Computed values

Within vdW-DF2, the cobalt sulfarsenide (010) surface (Pmn2_1, orthorhombic) (18.1-Å-thick slab) is found to have an average DOS within approximately ±0.2 eV of the Fermi level of 0.173 states/eV per atom.
Within DFT (PBEsol), the (100) surface of Nb3Ru4Cu (I4/mmm) (11.0 Å film) is found to have an average DOS within approximately ±0.2 eV of the Fermi level of 0.640 states/eV per atom.
Within DFT-LDA, MnFe2GeN (I4/mcm, tetragonal) (remark: not the ground state) is found to have an average DOS within approximately ±0.2 eV of the Fermi level of 0.816 states/eV per atom, a spin polarisation near the Fermi level of 25.81 % and a maximum local spin moment of 1.728 μB.
Within HSE06 hybrid DFT, the Au-Al compound AuAl (Pnma, orthorhombic) is found to have an average DOS within approximately ±0.2 eV of the Fermi level of 0.197 states/eV per atom.
Within HSE06 hybrid DFT, the Ti-Pt-Pd-Au compound TiPtPdAu (I-4m2, tetragonal) is found to have an average DOS within approximately ±0.2 eV of the Fermi level of 0.296 states/eV per atom and an average Fermi velocity of 6.242 10⁵ m/s.
The (010) surface plane of Co-Pt-Ni compound CoPt2Ni3 (Cm, monoclinic) (7.9-Å-thick slab) was studied in HISS, where its average DOS within approximately ±0.2 eV of the Fermi level equals 0.186 states/eV per atom, its spin polarisation near the Fermi level equals 0.61 % and its maximum local spin moment equals 2.508 μB.
Within r2SCAN meta-GGA, the (110) surface plane of Mn-Ru-Ga compound MnRu5Ga4 (P4/mmm, tetragonal) (8.4-Å-thick slab) (remark: doubtful) is found to have an average DOS within approximately ±0.2 eV of the Fermi level of 0.797 states/eV per atom, a spin polarisation near the Fermi level of -7.23 % and a maximum local spin moment of 3.856 μB.
The (110) surface plane of Mg-Zr-Pd-Zn compound MgZrPdZn (F-43m, cubic) (9.2-Å-thick slab) was studied in HISS, where its average DOS within approximately ±0.2 eV of the Fermi level equals 0.433 states/eV per atom.
The (100) surface plane of gold silver antimonide Au4Ag7Sb (C2/m, monoclinic) (13.0-Å-thick slab) was studied in r2SCAN meta-GGA, where its average DOS within approximately ±0.2 eV of the Fermi level equals 0.261 states/eV per atom.
A film with its surfaces parallel to the (100) planes of scandium gallium oxide Sc4Ga2O (with a thickness of about 8 Å, orientation given in the ordered crystal's own axes) was studied in r2SCAN meta-GGA, where its average DOS within approximately ±0.2 eV of the Fermi level equals 0.696 states/eV per atom.
TaPd2Zn (P4/mmm) was studied in mBEEF, where its average DOS within approximately ±0.2 eV of the Fermi level equals 0.466 states/eV per atom and its average Fermi velocity equals 5.426 10⁵ m/s.
A (110) film of ZrTiPd2 (about 13 Å thick (on the ordered crystal's own axes), with Pt for the outermost Pd) was studied in HISS, where its average DOS within approximately ±0.2 eV of the Fermi level equals 0.674 states/eV per atom.
the iron disilicide (110) surface (P4/mmm, tetragonal) (7.6-Å-thick slab) was studied in optB86b-vdW, where its average DOS within approximately ±0.2 eV of the Fermi level equals 0.644 states/eV per atom.
Within HSE06 hybrid DFT, the (110) surface of Hf3MoRu2 (P4/mmm) (4.5 Å film) is found to have an average DOS within approximately ±0.2 eV of the Fermi level of 0.605 states/eV per atom.
Within HSE12s, the (010) surface plane of yttrium silicide Y3Si (Pnma, orthorhombic) (13.6-Å-thick slab) is found to have an average DOS within approximately ±0.2 eV of the Fermi level of 0.877 states/eV per atom.
the chromium monosilicide (110) surface (P4/nmm, tetragonal) (10.6-Å-thick slab) was studied in HSE06 hybrid DFT, where its average DOS within approximately ±0.2 eV of the Fermi level equals 0.345 states/eV per atom.
A film with its surfaces parallel to the (0001) planes of Y-Ru-Ag compound Y4Ru2Ag (with a thickness of about 8 Å, orientation given in the ordered crystal's own axes) was studied in optPBE-vdW, where its average DOS within approximately ±0.2 eV of the Fermi level equals 0.566 states/eV per atom.
The (010) surface plane of titanium nickel phosphide Ti4Ni2P3 (Amm2, orthorhombic) (21.4-Å-thick slab) was studied in r2SCAN+rVV10, where its average DOS within approximately ±0.2 eV of the Fermi level equals 0.554 states/eV per atom.
Within vdW-DF3-opt2, a film with its surfaces parallel to the (110) planes of lanthanum antimonide (approximately 15 Å thick, with Y on the outermost La sites) is found to have an average DOS within approximately ±0.2 eV of the Fermi level of 0.506 states/eV per atom.
Within HSEsol, the (010) surface of WTi2VC4 (C2/m) (6.0 Å film) is found to have an average DOS within approximately ±0.2 eV of the Fermi level of 0.394 states/eV per atom.
A film with its surfaces parallel to the (100) planes of Ca-Pd-Cu compound Ca2Pd2Cu (film thickness ~7 Å, plane indexed on the ordered lattice, Mg replacing the outermost Ca atoms) was studied in DFT (PBEsol), where its average DOS within approximately ±0.2 eV of the Fermi level equals 0.445 states/eV per atom.
Within HSE06 hybrid DFT, Ti3CoPd2 (P4/mmm) is found to have an average DOS within approximately ±0.2 eV of the Fermi level of 0.417 states/eV per atom, a spin polarisation near the Fermi level of 48.99 % and a maximum local spin moment of 1.584 μB.
The (110) surface of Ti4CO (I41md) (9.9 Å film) was studied in HISS, where its average DOS within approximately ±0.2 eV of the Fermi level equals 0.419 states/eV per atom.
Within DFT (PBEsol), the (0001) surface plane of V-Ru-Fe compound V3Ru2Fe2 (R-3m, rhombohedral) (17.7-Å-thick slab) is found to have an average DOS within approximately ±0.2 eV of the Fermi level of 1.131 states/eV per atom, a spin polarisation near the Fermi level of -7.60 % and a maximum local spin moment of 1.850 μB.